Pb₂SeTe in R3̄m, no. 166, (112̄0) facet, t_film = 8.9 Å by PET-OMAD-S (machine-learned potential) -> surface energy γ 0.32 J/m²
TiTaC2 in R-3m, (10-10) surface, 5.4 Å film by PET-OMAD-S (machine-learned potential) -> surface energy γ 4.14 J/m²
cesium palladium platinum selenide (Cs₂PdPt₂Se₄) in Fmmm, no. 69, (110) facet, t_film = 11.4 Å by PET-OMat-S (machine-learned potential) -> surface energy γ 0.62 J/m²
Ti2Pt2GeSi in R3m, (11-20) surface, 4.2 Å film by PET-OMat-S (machine-learned potential) -> surface energy γ 1.77 J/m²
intermetallic FeCoNi in Imm2, no. 44, (010) facet, t_film = 8.8 Å by PBEsol -> surface energy γ 2.80 J/m²
C40 tantalum disilicide in P6₂22, no. 180, (0001) facet, t_film = 6.6 Å by PBE -> surface energy γ 2.34 J/m²
hafnium titanate (HfTiO₄) in P2₁/m, no. 11, (010) facet, t_film = 5.5 Å by PBEsol (remark: doubtful: it includes the strain energy of another functional's geometry) -> surface energy γ 1.28 J/m²
rutile-type silicon dioxide, (110) facet, t_film = 9.0 Å by PBE -> surface energy γ 1.17 J/m² [lab value: SiO2 (amorphous, fused silica): mean surface energy = 0.3 J/m² (approximate, solid-vapour)]
lanthanum cobalt germanide (LaCo₂Ge) in R3̄m, no. 166, (112̄0) facet, t_film = 8.1 Å by LDA -> surface energy γ 1.64 J/m²
LaSbTe in P4/nmm, (100) surface, 6.5 Å film by PBE (remark: doubtful: it includes the strain energy of another functional's geometry) -> surface energy γ 0.84 J/m²
TiSiC₂ in P3m1, no. 156, (112̄0) facet, t_film = 8.1 Å by PET-OMAD-S (machine-learned potential) -> surface energy γ 1.97 J/m²
rutile vanadium dioxide, (100) facet, t_film = 9.2 Å by PET-OMat-S (machine-learned potential) -> surface energy γ 1.03 J/m²